Computed values

At the revTPSS level, ScZr4Pd5Pt10 [P4/mmm] shows a net magnetic moment of 0.00 μB/atom.